Calculated properties

DFT (r2SCAN) run on Ga-Zn-O in the amorphous phase (Ga:Zn at. ratio 1:1), O atom (bonded to 1 Ga and 2 Zn; 2.88 Å from the defect) at an O vacancy holding one H (charge +1; as H on metal; the missing O was bonded to 2 Ga and 2 Zn; nearest metals Zn at 1.8 Å, Zn at 2.0 Å, Ga at 2.5 Å, Zn at 3.0 Å and Ga at 3.0 Å) (remark: such values missed their lab check; a learned potential made the glass) finished: ¹⁷O quadrupolar coupling constant C_Q = 5.11 MHz, η (EFG) = 0.51
LAK on r2SCAN geometries run on amorphous 5:1:6 indium-gallium-zinc oxide, O atom (bonded to 3 In; 3.38 Å from the defect) at interstitial H (charge +1; as a hydroxyl; nearest metals Zn at 2.4 Å, Zn at 2.6 Å, In at 2.7 Å, In at 2.9 Å and Zn at 3.0 Å) (remark: such values missed their lab check; a learned potential made the glass; the sign means little, as η is near 1) finished: ¹⁷O quadrupolar coupling constant C_Q = -2.95 MHz
HSE06 on r2SCAN geometries run on amorphous 2:2:1 indium-gallium-zinc oxide, O atom (bonded to 1 In and 2 Ga; 3.84 Å from the defect) at interstitial H (charge -1; as H on metal; nearest metals In at 1.7 Å, Ga at 2.5 Å, Ga at 2.6 Å, Zn at 3.2 Å and Ga at 3.3 Å) (remark: such values missed their lab check; a learned potential made the glass; usually not the lowest form at this charge; includes a lasting rearrangement of the glass) finished: ¹⁷O quadrupolar coupling constant C_Q = 5.63 MHz
LAK on r2SCAN geometries run on amorphous 3:1:1 indium-gallium-zinc oxide, O atom (bonded to 2 In, 1 Ga and 1 Zn; 3.76 Å from the defect) at an O vacancy holding one H (charge +1; as H on metal; the missing O was bonded to 2 In, 1 Ga and 1 Zn; nearest metals Ga at 1.9 Å, In at 2.4 Å, In at 2.5 Å, Zn at 2.6 Å and In at 3.4 Å) (remark: such values missed their lab check; a learned potential made the glass) finished: ¹⁷O quadrupolar coupling constant C_Q = 2.26 MHz
r2SCAN with semicore states run on low-density amorphous InGaZnO4 (4.75 g/cm³), O atom (bonded to 1 In, 1 Ga and 1 Zn at 1.79 to 2.21 Å), defect-free, quenched sample 6 (remark: such values missed their lab check; a learned potential made the glass) finished: ¹⁷O quadrupolar coupling constant C_Q = 4.67 MHz
HSE06 on r2SCAN geometries run on amorphous 2:1:2 indium-gallium-zinc oxide, O atom (bonded to 3 In; 2.98 Å from the defect) at interstitial H (charge -1; as H on metal; nearest metals Zn at 1.8 Å, In at 1.8 Å, Zn at 3.0 Å, Ga at 3.0 Å and In at 3.0 Å) (remark: such values missed their lab check; a learned potential made the glass; usually not the lowest form at this charge; includes a lasting rearrangement of the glass) finished: ¹⁷O quadrupolar coupling constant C_Q = 4.94 MHz
HSE06 on r2SCAN geometries run on In-Zn-O in the amorphous phase (In:Zn at. ratio 2:1), O atom (bonded to 3 In and 1 Zn at 1.91 to 2.21 Å), defect-free, quenched sample 2 (remark: such values missed their lab check; a learned potential made the glass) finished: ¹⁷O quadrupolar coupling constant C_Q = 3.53 MHz
LAK on r2SCAN geometries run on amorphous 1:1:2 indium-gallium-zinc oxide, O atom (bonded to 3 In and 1 Zn at 2.05 to 2.51 Å), defect-free, quenched sample 1 (remark: such values missed their lab check; a learned potential made the glass) finished: ¹⁷O quadrupolar coupling constant C_Q = 2.98 MHz
LAK on r2SCAN geometries run on In-Ga-O in the amorphous phase (In:Ga at. ratio 3:1), O atom (bonded to 4 In; 3.73 Å from the defect) at interstitial H (charge -1; as H on metal; nearest metals In at 1.8 Å, In at 2.0 Å, Ga at 2.8 Å, In at 3.0 Å and Ga at 3.7 Å) (remark: such values missed their lab check; a learned potential made the glass; usually not the lowest form at this charge) finished: ¹⁷O quadrupolar coupling constant C_Q = -1.49 MHz
DFT (r2SCAN) run on amorphous 2:1:1 indium-gallium-zinc oxide, O atom (bonded to 1 In, 1 Ga and 1 Zn at 1.79 to 2.15 Å), defect-free, quenched sample 5 (remark: such values missed their lab check; a learned potential made the glass) finished: ¹⁷O quadrupolar coupling constant C_Q = 4.40 MHz, η (EFG) = 0.46
DFT (r2SCAN) run on In-Zn-O in the amorphous phase (In:Zn at. ratio 1:3), O atom (bonded to 1 In and 3 Zn at 1.97 to 2.16 Å), defect-free, quenched sample 1 (remark: such values missed their lab check; a learned potential made the glass) finished: ¹⁷O quadrupolar coupling constant C_Q = 1.40 MHz, η (EFG) = 0.78
HSE06 on r2SCAN geometries run on amorphous 1:3:6 indium-gallium-zinc oxide, O atom (bonded to 1 Ga and 3 Zn; 3.90 Å from the defect) at interstitial H (charge +1; as a hydroxyl; nearest metals Zn at 2.5 Å, Zn at 2.5 Å, Zn at 2.5 Å, In at 2.6 Å and Zn at 3.1 Å) (remark: such values missed their lab check; a learned potential made the glass) finished: ¹⁷O quadrupolar coupling constant C_Q = 4.02 MHz
HSE06 on r2SCAN geometries run on amorphous 4:2:3 indium-gallium-zinc oxide, O atom (bonded to 2 In and 1 Ga; 3.51 Å from the defect) at interstitial H (charge +1; as a hydroxyl; nearest metals Zn at 2.3 Å, In at 2.4 Å, Ga at 2.5 Å, Zn at 2.7 Å and In at 3.0 Å) (remark: such values missed their lab check; a learned potential made the glass; includes a lasting rearrangement of the glass) finished: ¹⁷O quadrupolar coupling constant C_Q = 4.78 MHz
HSE06 on r2SCAN geometries run on non-crystalline Ga2O3, O atom (bonded to 3 Ga; 3.56 Å from the defect) at an O vacancy holding two H (charge +2; as one H on metal and a hydroxyl; the missing O was bonded to 3 Ga; nearest metals Ga at 1.8 Å, Ga at 1.9 Å, Ga at 2.4 Å, Ga at 3.1 Å and Ga at 3.5 Å) (remark: such values missed their lab check; a learned potential made the glass) finished: ¹⁷O quadrupolar coupling constant C_Q = 5.96 MHz
HSE06 on r2SCAN geometries run on amorphous 5:1:3 indium-gallium-zinc oxide, O atom (bonded to 2 In, 1 Ga and 1 Zn; 3.46 Å from the defect) at interstitial H (charge -1; as a hydroxyl; nearest metals Zn at 2.4 Å, Zn at 2.5 Å, In at 2.5 Å, In at 2.9 Å and In at 3.3 Å) (remark: such values missed their lab check; a learned potential made the glass; it may ionize in a larger cell; metals trap two of the electrons, and in HSE06 such forms are almost never as stable as charge +1; includes a lasting rearrangement of the glass) finished: ¹⁷O quadrupolar coupling constant C_Q = 2.51 MHz
DFT (r2SCAN) run on Ga-Zn-O in the amorphous phase (Ga:Zn at. ratio 1:2), O atom (bonded to 2 Ga and 1 Zn at 1.83 to 1.96 Å), defect-free, quenched sample 2 (remark: such values missed their lab check; a learned potential made the glass) finished: ¹⁷O quadrupolar coupling constant C_Q = 5.82 MHz, η (EFG) = 0.33
LAK on r2SCAN geometries run on amorphous 1:1:4 indium-gallium-zinc oxide, O atom (neighbours Zn at 1.95 Å (which has 4 O), Zn at 1.96 Å (5 O), In at 2.13 Å (5 O); 2.34 Å from the defect) at interstitial H (charge -1; as H on metal; nearest metals Zn at 1.7 Å, Zn at 1.8 Å, Zn at 2.2 Å, Zn at 2.7 Å and Zn at 2.9 Å) (remark: such values missed their lab check; a learned potential made the glass; usually not the lowest form at this charge) finished: ¹⁷O quadrupolar coupling constant C_Q = 2.36 MHz, η (EFG) = 0.47
DFT (r2SCAN) run on amorphous 10:1:1 indium-gallium-zinc oxide, O atom (bonded to 3 In and 1 Ga; to 2 In and 1 Ga without the defect; 2.82 Å from the defect) at interstitial H (charge -1; as a hydroxyl; nearest metals Ga at 2.4 Å, In at 2.4 Å, Zn at 2.6 Å, In at 2.8 Å and In at 3.1 Å) (remark: such values missed their lab check; a learned potential made the glass; metals trap two of the electrons, and in HSE06 such forms are almost never as stable as charge +1; includes a lasting rearrangement of the glass) finished: ¹⁷O quadrupolar coupling constant C_Q = 2.70 MHz, η (EFG) = 0.70
LAK on r2SCAN geometries run on amorphous 3:1:2 indium-gallium-zinc oxide, O atom (bonded to 2 In and 1 Zn; 3.58 Å from the defect) at interstitial H (charge +1; as a hydroxyl; nearest metals Zn at 2.4 Å, In at 2.7 Å, In at 2.7 Å, In at 2.7 Å and Ga at 3.4 Å) (remark: such values missed their lab check; a learned potential made the glass) finished: ¹⁷O quadrupolar coupling constant C_Q = 2.87 MHz
LAK on r2SCAN geometries run on amorphous In-Ga-Zn oxide (In:Ga:Zn = 1:2:1), O atom (bonded to 1 In and 2 Ga; to 2 In and 2 Ga without the defect; 3.16 Å from the defect) at an O vacancy (charge +2; the missing O was bonded to 3 In; nearest metals In at 2.3 Å, In at 2.5 Å, In at 2.7 Å, Ga at 3.3 Å and Ga at 3.9 Å) (remark: such values missed their lab check; a learned potential made the glass) finished: ¹⁷O quadrupolar coupling constant C_Q = 3.13 MHz
HSE06 on r2SCAN geometries run on amorphous In-Zn oxide (In:Zn = 1:5), O atom (bonded to 2 In and 2 Zn; 2.93 Å from the defect) at interstitial H (charge -1; as a hydroxyl; nearest metals Zn at 2.3 Å, Zn at 2.3 Å, Zn at 2.6 Å, Zn at 2.7 Å and Zn at 2.9 Å) (remark: such values missed their lab check; a learned potential made the glass; it may ionize in a larger cell; metals trap two of the electrons, and in HSE06 such forms are almost never as stable as charge +1) finished: ¹⁷O quadrupolar coupling constant C_Q = -2.10 MHz
HSE06 on r2SCAN geometries run on amorphous 1:4:1 indium-gallium-zinc oxide, O atom (of a hydroxyl; neighbours Ga at 1.86 Å (which has 4 O), In at 2.11 Å (5 O); H at 0.994 Å; 0.99 Å from the defect) at interstitial H (charge -1; as a hydroxyl; nearest metals Ga at 2.4 Å, In at 2.4 Å, Ga at 2.6 Å, Ga at 2.7 Å and Ga at 3.3 Å) (remark: such values missed their lab check; a learned potential made the glass; metals trap two of the electrons, and in HSE06 such forms are almost never as stable as charge +1; includes a lasting rearrangement of the glass) finished: ¹⁷O quadrupolar coupling constant C_Q = 5.97 MHz, η (EFG) = 0.51
DFT (r2SCAN) run on amorphous In-Ga oxide (In:Ga = 1:1), O atom (bonded to 2 In and 1 Ga; 3.11 Å from the defect) at interstitial H (charge -1; as a hydroxyl; nearest metals In at 2.7 Å, In at 2.7 Å, Ga at 2.9 Å, In at 3.0 Å and In at 3.0 Å) (remark: such values missed their lab check; a learned potential made the glass; metals trap two of the electrons, and in HSE06 such forms are almost never as stable as charge +1) finished: ¹⁷O quadrupolar coupling constant C_Q = 5.20 MHz, η (EFG) = 0.59
LAK on r2SCAN geometries run on Ga-Zn-O in the amorphous phase (Ga:Zn at. ratio 5:1), O atom (bonded to 3 Ga; 3.23 Å from the defect) at an O vacancy holding two H (charge +2; as one H on metal and a hydroxyl; the missing O was bonded to 2 Ga and 2 Zn; nearest metals Ga at 1.8 Å, Zn at 2.2 Å, Ga at 2.3 Å, Zn at 2.5 Å and Ga at 3.2 Å) (remark: such values missed their lab check; a learned potential made the glass) finished: ¹⁷O quadrupolar coupling constant C_Q = 4.63 MHz